Calculated properties

When AgBiS2 (space group R-3m) is calculated with derived from a calculation of effective masses (r²SCAN on HSE06's structure, without spin-orbit coupling), the n-type Nv*K* is 2.2.